[r²SCAN+rVV10 with HSE06 band edges] tetragonal CuAlTe₂(110)/cubic InAs(110) heterointerface, fit 3 (remark: this method missed its lab check): valence band discontinuity ΔE_v (positive if higher in CuAlTe₂) = -0.11 eV, conduction band discontinuity ΔE_c (positive if higher in CuAlTe₂) = 1.71 eV
[HSE06 with r²SCAN's spin-orbit shift] monolayer MoSi₂N₄ stacked on monolayer In2Se3-oct: theoretical band gap E_g of In₂Se₃-oct = 1.504 eV, theoretical band gap E_g of MoSi₂N₄ = 2.396 eV